DFT results

| formula | symmetry | method | bulk modulus [GPa] |
|---|---|---|---|
| La8Ag2Al | C2/m | r2SCAN | 38 |
| AsS3Y4 | Pm-3m, No. 221 | r2SCAN | 94 |
| Cu2GaSiY | I4mm, No. 107 | r2SCAN | 114 |
| B2CoFe | P2_1/m, No. 11 | r2SCAN | 271 |
| Ag2DyIn | Fm-3m, No. 225 | r2SCAN | 88 |
| SiZr5 | Cmmm, No. 65 | r2SCAN | 102 |
| Al2PtSr | Cmcm, No. 63 | r2SCAN | 65 |
| Sr2Ni5Ge4 | C2/m | r2SCAN | 68 |
| Ag3Zr | Pmmn, No. 59 | r2SCAN | 120 |
| BCaCuNi3 | P6/mmm, No. 191 | r2SCAN | 138 |
| Cu3Ni4ZrO12 | Im-3 | r2SCAN+U | 223 |
| Rh2RuSc3Si3 | Amm2, No. 38 | r2SCAN | 164 |
| CaFeOS | P6_3mc, No. 186 | r2SCAN | 77 |
| MgTi2MnRh2Al2 | P-4m2 | r2SCAN | 142 |
| S8ScTi4 | R-3m, No. 166 | r2SCAN | 70 |
| CaPd4Si3 | P4/mmm, No. 123 | r2SCAN | 134 |
| CdSTe4Zn4 | Imm2, No. 44 | r2SCAN+rVV10 | 54 |
| Tb5Sb3 | P63/mcm | r2SCAN+rVV10 | 74 |
| AlCu7La2 | P-4m2, No. 115 | r2SCAN | 92 |
| AgCa2Pd4Sb3 | P-4m2, No. 115 | r2SCAN | 89 |
| Y3PdO | Cmcm | r2SCAN | 90 |
| F8Pd2Ru | C2/m, No. 12 | r2SCAN | 51 |
| Y2Ni3RhGe4 | P-4m2 | r2SCAN | 138 |
| C26H28N6 | P-1, No. 2 | r2SCAN+rVV10 | 12 |